{"formula": "Gd2Co2B3C", "sg": "P1", "xc": "PET-OMat-S (machine-learned potential)", "formation energy [eV per atom]": -0.3}
{"formula": "HfTa4Nb5", "sg": "P4/mmm", "xc": "r²SCAN", "volume [Å³ per atom]": 18}
{"formula": "ScHI2", "sg": "R3m", "xc": "rVV10", "elastic constant C44 [GPa]": 7.54, "Poisson's ratio (Hill average)": 0.283}
{"formula": "YHfNi2Al4", "sg": "Amm2", "xc": "HSE06", "density of states within about 0.2 eV of the Fermi level [states/eV per atom]": 0.209}
{"formula": "Cd2Mg2STe3", "sg": "Cm", "xc": "HSE06", "theoretical band gap [eV]": 1.9}
{"formula": "Sn3S4Se2", "sg": "C2/m", "xc": "LDA", "remark": "without LO-TO splitting", "highest zone-center phonon frequency [cm⁻¹]": 319}
{"formula": "Sn4S3SeTe4", "sg": "P3m1", "case": "neutral missing tellurium atom (site 1 of 4), 36-atom cell, from the pure elements", "xc": "r2SCAN+rVV10", "remark": "doubtful: the cells may differ in a second way, such as a distortion that only some of them made, so their differences needn't come from the stated change", "formation energy [eV]": 0.5}
{"formula": "YSI", "sg": "Pmmn", "xc": "LDA", "remark": "doubtful", "hole mass (harmonic mean over directions) [m_e]": 0.519}
{"formula": "MgZrO3", "sg": "R-3", "case": "(11-20) surface, 8.0 Å film", "xc": "OFR2", "ionization potential [eV]": 6.2}
{"formula": "HfSiC2", "sg": "P-4m2", "case": "phosphorus dopant on a silicon site, 1 in 8", "xc": "PBEsol", "substitution energy [eV]": 0.9}
{"formula": "Hf2IrSi2", "sg": "Immm", "xc": "LDA", "density of states within about 0.2 eV of the Fermi level [states/eV per atom]": 0.537}
{"formula": "Zr4RuRh", "sg": "P4/mmm", "case": "neutral zirconium antisite on the rhodium site, 24-atom cell", "xc": "r²SCAN", "mean outward shift of the defect site's first shell of neighbours [Å]": 0.061, "largest shift of a host atom [Å]": 0.065}
{"formula": "Ga14Se7Bi2Te12", "sg": "P1", "case": "middle pair", "xc": "r²SCAN", "interaction energy of the pair (negative for attraction) [eV]": -0.020}
{"formula": "Sr2Zn2P3", "sg": "P-1", "case": "lead dopant on a phosphorus site (4-fold site), 1 in 12", "xc": "MACE-MPA-0+D3(BJ) (machine-learned potential)", "substitution energy [eV]": 2.4}
{"formula": "RhCu", "sg": "I4_1/amd", "xc": "SevenNet-l3i5 (machine-learned potential)", "volume [Å³ per atom]": 13}
{"formula": "MoVS3Se", "sg": "P3m1", "xc": "r2SCAN+rVV10", "density of states within about 0.4 eV of the Fermi level [states/eV per atom]": 0.155, "spin polarisation near the Fermi level [%]": -46.53, "largest spin moment on one atom [μB]": 0.956}